First-principles data

Q: What does DFT-HSE06 give for CHfO32Sc7V7 (space group Fmm2, no. 42)?
A: The magnetic moment is 0.00 μB per atom.

Q: What does r2SCAN+rVV10 (on a learned potential's structures, which DFT didn't relax again where its forces were small, with any size correction from that potential's own relaxations) give for I2Sb2V (space group P-3m1, no. 164) (ion: I, by: vacancy, charge: 0, directions: 1)?
A: The migration barrier for I by vacancies in a neutral cell along the easiest path is 1.44 eV.

Q: What does a learned potential, on a structure that the potential relaxed and DFT didn't give for BNb16Si15 (space group Cmm2, no. 35)?
A: The volume by a learned potential, on a structure that it relaxed and DFT didn't is 14.97 Å³ per atom, the formation energy by a learned potential, on a structure that it relaxed and DFT didn't is -0.578 eV per atom and the energy above rivals by a learned potential, on a structure that it relaxed and DFT didn't is 85 meV per atom.

Q: What does r2SCAN+rVV10 give for L12 GeNi3 (space group Pm-3m, no. 221)?
A: The bulk modulus is 223 GPa.

Task: estimate the DFT-r2SCAN result for the (10-13) surface of C40 TaSi2 (space group P6422).
Answer: surface energy 2.32 J/m²

Task: estimate the DFT-r2SCAN result for FeMn5N2 (space group Cmmm, no. 65).
Answer: magnetic moment 0.00 μB per atom

Task: estimate the r2SCAN+rVV10 result for O2Sc2Se (space group P63/mmc, no. 194).
Answer: shear modulus 74 GPa and Young's modulus 189 GPa

Q: What does DFT-r2SCAN give for CeCo3B2 (space group P6/mmm)?
A: The density is 8.53 g/cm³, the energy above competing phases is -13 meV/atom, the cohesive energy is 5.48 eV/atom and the states at Fermi level is 0.42 per eV per atom.

Task: estimate the DFT-HSE06 result for Gd2GaAlO6 (space group P21/c).
Answer: largest atomic moment 6.87 μB, magnetisation 0.00 T and lead of parallel spins over the best other order -1 meV per magnetic atom

Q: What does r2SCAN+rVV10 give for the (110) surface of β-MgMoO4 (space group C2/m)?
A: The ionization energy is 7.16 eV.

Task: estimate the r2SCAN+rVV10 result for In15GaN16 (space group P-42m).
Answer: formation energy -0.16 eV per atom

Task: estimate the r2SCAN+rVV10 result for As3LiO8 (space group P21/c, no. 14).
Answer: volume 8.9 Å³ per atom

Q: What does r2SCAN+rVV10 give for the (10-10) surface of CoZn3 (space group P63/mmc, no. 194)?
A: The surface energy is 1.35 J/m².

Task: estimate the r2SCAN0 result for Ba7Ca8SnO16 (space group Pm).
Answer: formation energy -2.81 eV per atom

Q: What does r2SCAN+rVV10 give for Al8InSb9Te6Zn6 (space group C2, no. 5)?
A: The bulk modulus is 52 GPa.

Task: estimate the DFT-HSE06 result for CdIn2S6Se2Sn2 (space group Imm2, no. 44).
Answer: calculated band gap 1.55 eV

Q: What does DFT-r2SCAN give for the (110) surface of Cd5Ga6O14 (space group Cmc21, no. 36)?
A: The adsorption energy of Cl by the try's functional is 0.34 eV.

Task: estimate the DFT-r2SCAN result for the (010) surface of Sc4TaN5 (space group Immm).
Answer: adsorption energy of whole H2 in r2SCAN -0.09 eV

Task: estimate the DFT-PBEsol result for AcHf2N3 (space group P-3m1, no. 164).
Answer: volume 13.7 Å³ per atom

Q: What does DFT-r2SCAN give for monoclinic Dy2O3 (space group C2/m)?
A: The formation energy is -3.88 eV per atom.
When Dy2O3 (Ia-3) is measured, the formation enthalpy is -445.5 kcal/mol (solution calorimetry).

Q: What does DFT-r2SCAN give for the (100) surface of MgO5Zr2 (space group C2/c, no. 15)?
A: The surface energy is 1.20 J/m².

Q: What does r2SCAN+rVV10 give for S15Sc14Se6 (space group P21/m, no. 11)?
A: The shear modulus is 41 GPa and the Young's modulus is 101 GPa.

Task: estimate the the study of doping limits (r2SCAN, against HSE06's band edges) result for ZnWN2 (space group P63/mmc).
Answer: n-type doping limit below the conduction-band bottom 1.20 eV, p-type doping limit above the valence-band top -1.06 eV and lower doping limit -1.06 eV

Q: What does DFT-r2SCAN give for the (0001) surface of KN2O2Zr3 (space group P63/mmc, no. 194)?
A: The work function is 2.81 eV.

Q: What does r2SCAN+U give for CoLu2O14Se2Te2 (space group P-1, no. 2) (remark: the magnetic order is undecided)?
A: The magnetic moment is 0.14 μB per atom.

Task: estimate the DFT-HSE06 result for Cl2SZn (space group C2, no. 5).
Answer: calculated band gap 3.94 eV

Task: estimate the r2SCAN+rVV10 result for B3BaCK2N2 (space group C2, no. 5).
Answer: formation energy -0.69 eV per atom

Task: estimate the DFT-HSE06 result for GaO2Tl (space group R32, no. 155).
Answer: calculated least direct gap 3.50 eV

Task: estimate the DFT-HSE06 result for F12H12KN3Sn4 (space group P1, no. 1).
Answer: calculated least direct gap 4.85 eV and calculated band gap with spin-orbit coupling 4.76 eV

Task: estimate the DFT-r2SCAN result for C7Ta6Yb2 (space group P-3m1, no. 164).
Answer: formation energy -0.61 eV per atom

Task: estimate the DFT-r2SCAN result for the (210) surface of Bi5O36PbPtSc5Sr12 (space group P1, no. 1) (remark: may be polar).
Answer: surface energy 1.16 J/m²

Task: estimate the DFT-r2SCAN result for the (111) surface of Bi4Rh (space group Im-3m, no. 229) (remark: perhaps lowered by a distortion).
Answer: surface energy 0.20 J/m²